* diamond (C), N at an interstitial site: HSE06 dNN(N–C) at q = +1 1.25 Å, dNN(N–C) at q = 0 1.27 Å, dNN(N–C) at q = -1 1.27 Å